HSE06 hybrid DFT predicts that C8H7KS2 (space group P21/c) has a calculated band-gap energy of 2.7 eV.